First-principles data

The (102) surface of CaCdO2 (space group Pnma) was studied in r²SCAN, where its surface energy γ equals 1.02 J m-2. K3NaFe2O8 (space group P-3m1) was studied in r2SCAN+U, where its compression modulus equals 35 GPa. Within r2SCAN+rVV10, SrMg₄Pd₂ (space group P4₂/mnm, No. 136) is found to have an elastic shear modulus of 23 GPa and a Young's modulus of 61 GPa. Within r2SCAN+rVV10, BiCuW₂O₈ (space group C2/m, No. 12) is found to have a total magnetic moment per atom of 0.00 μB per atom.